When Pd6AuZn2 (P42/mnm) is calculated with r²SCAN, the volume-specific absorption cross-section σ_abs/V of a small sphere in H₂O (400–700 nm) is 18 μm²/μm³ and the volume-specific absorption cross-section σ_abs/V of a small sphere in H₂O (700–1350 nm) is 4.2 μm²/μm³.
We ran r²SCAN on LaPtAu (Imm2) and found that its volume-specific absorption cross-section σ_abs/V of a small sphere in H₂O (400–700 nm) is 14 μm²/μm³ and its volume-specific absorption cross-section σ_abs/V of a small sphere in H₂O (700–1350 nm) is 8.2 μm²/μm³.
When CaMg9Zn2 (I41/amd) is calculated with r²SCAN, the volume-specific absorption cross-section σ_abs/V of a small sphere in H₂O (400–700 nm) is 8.8 μm²/μm³ and the volume-specific absorption cross-section σ_abs/V of a small sphere in H₂O (700–1350 nm) is 2.1 μm²/μm³.
We ran r²SCAN on YNiPdSi2 (I-4m2) and found that its volume-specific absorption cross-section σ_abs/V of a small sphere in H₂O (400–700 nm) is 22 μm²/μm³ and its volume-specific absorption cross-section σ_abs/V of a small sphere in H₂O (700–1350 nm) is 6.5 μm²/μm³.
When Sr2InGaN (P21/m) is calculated with r²SCAN+rVV10, the volume-specific absorption cross-section σ_abs/V of a small sphere in H₂O (400–700 nm) is 24 μm²/μm³ and the volume-specific absorption cross-section σ_abs/V of a small sphere in H₂O (700–1350 nm) is 5.8 μm²/μm³.
When La4Al13 (C2/m) is calculated with r²SCAN, the volume-specific absorption cross-section σ_abs/V of a small sphere in H₂O (400–700 nm) is 12 μm²/μm³ and the volume-specific absorption cross-section σ_abs/V of a small sphere in H₂O (700–1350 nm) is 3.5 μm²/μm³.
We ran r²SCAN on Ti3VIr2 (P-3m1) and found that its volume-specific absorption cross-section σ_abs/V of a small sphere in H₂O (400–700 nm) is 9.7 μm²/μm³ and its volume-specific absorption cross-section σ_abs/V of a small sphere in H₂O (700–1350 nm) is 3.1 μm²/μm³.
When Y4PTe2Se (P2/m) is calculated with r²SCAN+rVV10, the volume-specific absorption cross-section σ_abs/V of a small sphere in H₂O (400–700 nm) is 20 μm²/μm³ and the volume-specific absorption cross-section σ_abs/V of a small sphere in H₂O (700–1350 nm) is 13 μm²/μm³.
When PtCu2 (I41/amd) is calculated with r²SCAN, the volume-specific absorption cross-section σ_abs/V of a small sphere in H₂O (400–700 nm) is 17 μm²/μm³ and the volume-specific absorption cross-section σ_abs/V of a small sphere in H₂O (700–1350 nm) is 3.5 μm²/μm³.
We ran r²SCAN on Y4ZnS3 (I4/mmm) and found that its volume-specific absorption cross-section σ_abs/V of a small sphere in H₂O (400–700 nm) is 26 μm²/μm³ and its volume-specific absorption cross-section σ_abs/V of a small sphere in H₂O (700–1350 nm) is 9.0 μm²/μm³.
When Sc4AsTe3 (I4/mmm) is calculated with r²SCAN, the volume-specific absorption cross-section σ_abs/V of a small sphere in H₂O (400–700 nm) is 11 μm²/μm³ and the volume-specific absorption cross-section σ_abs/V of a small sphere in H₂O (700–1350 nm) is 18 μm²/μm³.
When CuTa2Te4 (Pm) is calculated with r²SCAN, the volume-specific absorption cross-section σ_abs/V of a small sphere in H₂O (400–700 nm) is 9.4 μm²/μm³ and the volume-specific absorption cross-section σ_abs/V of a small sphere in H₂O (700–1350 nm) is 7.5 μm²/μm³.
When Sr2Ir2Cu (Immm) is calculated with r²SCAN, the volume-specific absorption cross-section σ_abs/V of a small sphere in H₂O (400–700 nm) is 14 μm²/μm³ and the volume-specific absorption cross-section σ_abs/V of a small sphere in H₂O (700–1350 nm) is 4.8 μm²/μm³.
When Mg6CuZn (I4/mmm) is calculated with r²SCAN, the volume-specific absorption cross-section σ_abs/V of a small sphere in H₂O (400–700 nm) is 5.7 μm²/μm³ and the volume-specific absorption cross-section σ_abs/V of a small sphere in H₂O (700–1350 nm) is 1.7 μm²/μm³.
When In2Sn2Bi (I4/mmm) is calculated with r²SCAN+rVV10, the volume-specific absorption cross-section σ_abs/V of a small sphere in H₂O (400–700 nm) is 4.9 μm²/μm³ and the volume-specific absorption cross-section σ_abs/V of a small sphere in H₂O (700–1350 nm) is 1.7 μm²/μm³.
We ran r²SCAN on Ca5Y3S8 (R-3m) and found that its volume-specific absorption cross-section σ_abs/V of a small sphere in H₂O (400–700 nm) is 6.9 μm²/μm³ and its volume-specific absorption cross-section σ_abs/V of a small sphere in H₂O (700–1350 nm) is 39 μm²/μm³.